Formula; Space group; System; Functional; Result; experiment
MnGeTe2; R-3m; -; DFT (PBE); "D_calc 6.20 g/cm3; decomposition energy (negative if stable) 98 meV per atom; cohesive energy (E_coh) 3.17 eV atom⁻¹; total density of states (TDOS) at EF 0.03 per eV per atom"; -
Fr₂ThBr₆; Fm3̄m; -; r²SCAN+rVV10; "D_calc 5.48 g/cm3; decomposition energy (negative if stable) -81 meV per atom"; -
FeBr₂Cl; C2/c; -; r²SCAN+U+rVV10; "D_calc 4.33 g/cm3; decomposition energy (negative if stable) 87 meV per atom"; -
CsAu₃Tl₂Sb₂; R3̄m; ISPIN = 1; r²SCAN+rVV10; "D_calc 9.69 g/cm3; cohesive energy (E_coh) 3.02 eV atom⁻¹"; -
tetragonal BiOBr; -; -; r²SCAN+rVV10; "D_calc 8.08 g/cm3; decomposition energy (negative if stable) -90 meV per atom; cohesive energy (E_coh) 3.59 eV atom⁻¹"; density 8.082 g/cm³ (tetragonal, 288 K)
Ra₄CrSe₅; P4/nmm; -; r²SCAN+rVV10; "D_calc 6.39 g/cm3; cohesive energy (E_coh) 4.34 eV atom⁻¹; total density of states (TDOS) at EF 0.028 per eV per atom"; -
Ag₃O; P3̄1m; -; r2SCAN meta-GGA; "D_calc 9.25 g/cm3; decomposition energy (negative if stable) -17 meV per atom; cohesive energy (E_coh) 2.99 eV atom⁻¹; total density of states (TDOS) at EF 0.14 per eV per atom"; -
Mo2ReO8; C2/m; -; r²SCAN+rVV10; "D_calc 5.67 g/cm3; cohesive energy (E_coh) 5.82 eV atom⁻¹"; -